Simulation summary

Zr(OH)₃-NHZr(OH)₃ + H₃PO₄ reaction in water (Zr–N cleavage, cluster model of an oxidized Zr nitride surface), pathway with the entering group first bound to the metal, at 1 M etchant with 3 more explicit waters
functional: ωB97M-V/C-PCM//B3LYP-D4
remark: this method missed its lab check; the metal has fewer neighbors than in many solids, so may react far more easily than its film; the metal may hold too few waters; ωB97M-V's barriers on metals are below measured ones; forms with a further bridge, which can be much lower, were left out
Gibbs free energy of activation ΔG‡ at 25 °C for the greatest climb from the reactants or any previously reached minimum (whether or not on the path): 74.3 kJ/mol
base-10 logarithm of the per-bond Eyring rate in s⁻¹ at 25 °C and an etchant concentration of 1 mol L⁻¹: -0.2